DFT results

With r2SCAN meta-GGA, we obtain for Ag17Sr2 (R-3m, No. 166) a smallest silver–silver separation d_min of 2.78 angstrom and a Sr–Ag nearest-neighbor distance of 3.40 angstrom.
Calculations on Na2ZrSnSe4 (P2/m) with r2SCAN+rVV10 yield a Zr–Se nearest-neighbor distance of 2.69 angstrom, a Sn–Se nearest-neighbor distance of 2.90 angstrom and a Na–Se nearest-neighbor distance of 2.92 angstrom.